Computed values

1. In₂Al₃P₂As₃ in Cm, monoclinic, neutral Al_P center (next to 4 Al), 30-atom cell, from the pure elements: HSE06 (remark: doubtful: it includes the strain energy of another functional's geometry) formation enthalpy 4.18 eV
2. (101̄0)-oriented Cs₅CuBi₂ surface in R3̄m, rhombohedral, 5.6 Å film: r2SCAN mean distance to the closest neighbouring atom 3.277 Å, extent of the slab's atomic coordinates along the surface normal 7.643 Å, minimum interatomic distance 2.553 Å